Task: estimate the PBE result for TiCo2Cu [P3m1].
Answer: near-Fermi-level density of states (DOS, window half-width ≈ 0.2 eV) 0.908 states/eV per atom, Fermi-surface average of vF 2.531 10⁵ m/s, degree of spin polarisation around EF -29.18 % and largest single-site spin moment (m_max) 1.641 μB

Task: estimate the optB88-vdW result for HfSiTe [P4/nmm].
Answer: near-Fermi-level density of states (DOS, window half-width ≈ 0.2 eV) 0.227 states/eV per atom

Task: estimate the r2SCAN result for tetragonal FePdNiPt [P4/mmm, tetragonal].
Answer: near-Fermi-level density of states (DOS, window half-width ≈ 0.2 eV) 0.575 states/eV per atom, degree of spin polarisation around EF -50.09 % and largest single-site spin moment (m_max) 3.331 μB

Q: What does PBEsol give for orthorhombic CaZn2NSb [Pmmm, orthorhombic] (at 4.5 GPa)?
A: The near-Fermi-level density of states (DOS, window half-width ≈ 0.2 eV) is 0.271 states/eV per atom.

Q: What does r²SCAN+D3(BJ) give for YbSi [Cmcm] (+0.8% uniaxial strain along [100])?
A: The near-Fermi-level density of states (DOS, window half-width ≈ 0.2 eV) is 0.315 states/eV per atom, the Fermi-surface average of vF is 3.743 10⁵ m/s, the energy relative to the unstrained structure is 0.399 meV per atom and the stress along the uniaxial loading direction (positive for tension) is 0.735 GPa.

Q: What does LDA give for hexagonal NbCoSi [P-62m, hexagonal]?
A: The near-Fermi-level density of states (DOS, window half-width ≈ 0.2 eV) is 0.857 states/eV per atom.

Task: estimate the PBE result for orthorhombic YGa3N4 [Pmmm, orthorhombic] (on the lattice of YIn3N4) (remark: doubtful).
Answer: near-Fermi-level density of states (DOS, window half-width ≈ 0.2 eV) 0.140 states/eV per atom

Q: What does PBEsol give for orthorhombic WMoIrCoCu4 [Amm2, orthorhombic] (+1% biaxial strain in the (001) plane)?
A: The near-Fermi-level density of states (DOS, window half-width ≈ 0.2 eV) is 0.951 states/eV per atom, the energy relative to the unstrained structure is 2.497 meV per atom and the average in-plane stress (tensile positive) is 3.178 GPa.

Q: What does r2SCAN give for a sheet of WReS4?
A: The near-Fermi-level density of states (DOS, window half-width ≈ 0.2 eV) is 0.245 states/eV per atom.

Task: estimate the PBEsol result for hexagonal CuIn3 [P6_3/mmc, hexagonal].
Answer: near-Fermi-level density of states (DOS, window half-width ≈ 0.2 eV) 0.379 states/eV per atom and relative total energy (C2/m phase taken as zero) 76.95 meV per atom

Task: estimate the SCAN result for orthorhombic Ti3CN2 [Immm, orthorhombic].
Answer: near-Fermi-level density of states (DOS, window half-width ≈ 0.2 eV) 0.339 states/eV per atom

Task: estimate the optB88-vdW result for monoclinic Hf2Nb3CN4 [Cm, monoclinic] (+3% shear strain between [001] and [010]).
Answer: near-Fermi-level density of states (DOS, window half-width ≈ 0.2 eV) 0.364 states/eV per atom

Task: estimate the PBE result for cubic LiPtIn2 [Fm-3m, cubic].
Answer: near-Fermi-level density of states (DOS, window half-width ≈ 0.2 eV) 0.250 states/eV per atom and Fermi-surface average of vF 10.94 10⁵ m/s

Q: What does LDA give for FeCoNi2 [Pmm2] (+1% uniaxial strain along [001])?
A: The near-Fermi-level density of states (DOS, window half-width ≈ 0.2 eV) is 1.103 states/eV per atom, the Fermi-surface average of vF is 2.497 10⁵ m/s, the degree of spin polarisation around EF is -66.24 %, the largest single-site spin moment (m_max) is 2.583 μB, the energy relative to the unstrained structure is 0.936 meV per atom and the stress along the uniaxial loading direction (positive for tension) is 2.921 GPa.

Task: estimate the rev-vdW-DF2 result for hexagonal MoCrTe4 [P-6m2, hexagonal] (+1.5% shear strain between [11-20] and [1-100]).
Answer: near-Fermi-level density of states (DOS, window half-width ≈ 0.2 eV) 0.410 states/eV per atom, degree of spin polarisation around EF 67.39 %, largest single-site spin moment (m_max) 2.309 μB, energy relative to the unstrained structure 0.527 meV per atom and τ 0.467 GPa

Q: What does MS2 give for cubic Pt [Fm-3m, cubic]?
A: The near-Fermi-level density of states (DOS, window half-width ≈ 0.2 eV) is 1.701 states/eV per atom, the Fermi-surface average of vF is 4.484 10⁵ m/s, the shear modulus (VRH average) is 62.37 GPa, the modulus of elasticity (Hill average) is 174.7 GPa, the C11 is 359.9 GPa and the C12 is 259.1 GPa.
Experimentally, it has a shear modulus of 61 GPa (fcc, commercial purity), a Young's modulus of 169 GPa (polycrystal, 293 K, annealed at 700 °C, dynamic), a C11 of 346.7 GPa (single crystal, 300 K) and a C12 of 250.7 GPa (cubic, single crystal).